LAK on r2SCAN geometries run on amorphous GaZnO_x (Ga/Zn = 1/5), O atom (bonded to 1 Ga and 3 Zn; 2.80 Å from the defect) at an O vacancy holding two H (charge +2; as one H on metal and a hydroxyl; the missing O was bonded to 1 Ga and 3 Zn; nearest metals Ga at 1.7 Å, Zn at 2.1 Å, Zn at 2.1 Å, Zn at 2.3 Å and Zn at 3.4 Å) (remark: such values missed their lab check; a learned potential made the glass) finished: quadrupole coupling C_Q of ¹⁷O = 1.80 MHz